According to r2SCAN on HSE06 geometries, Sr replacing Hf paired with Sr replacing Hf in ferroelectric orthorhombic hafnium dioxide (charge -1, spin 1/2, about C1 symmetry, nucleus: O with 1 O at 2.06 Å and 4 Hf at 2.14 to 2.29 Å, 2.06 Å from the atom with the most spin) (remark: the electron may be partly the host's own) has a quadrupole coupling eQVzz/h of ¹⁷O of -5.52 MHz and a net spin on the atom (in its Voronoi cell) of 0.345 electrons. At the r2SCAN molecular dynamics level, the recoil ejection of SiF2 from the surface of α-quartz SiO2(0001) with 9.7 F per nm² (kick along the outward normal to the group SiF2 as a whole, which has 2 Si-O bonds to the surface and whose Si lies 1.29 Å below the highest atom, 1.44 nm² cell at 0 K, one trajectory after a recoil of 17.83 eV, the departing fragment being the kicked atoms with any ligands that hung on them, less any that have broken away) (remark: may be off, as the trajectory didn't conserve energy well) shows a magnetic moment within the departing fragment's atomic spheres (at 235.35 fs) of 0.00 μB, a magnetic moment within the departing fragment's atomic spheres (at 295.35 fs) of 0.00 μB and a magnetic moment within the departing fragment's atomic spheres (at 361.56 fs) of 0.00 μB.